r2SCAN+rVV10 predicts that an O atom (in OH; bonded to H, and to Si of the surface; donating an H bond to O) of reacted H2O2 (split into OH (on Si) and CH4O (with CH3 from the slab, with no bond to the surface)) on SiO₂ (amorphous, Si-CH₃ coverage 4.1 nm⁻²) (adsorbate coverage of 0.69 per nm²) (remark: one small patch, and a learned potential made the glass; other products may be lower) has a bonded O–H distance of 0.98 Å, a distance from adsorbate O to the bonded surface Si atom of 1.60 Å, a d(H···O) of the donated H-bond of 1.69 Å and a Δz above the uppermost heavy atom of the adsorbate-free surface of -0.6 Å.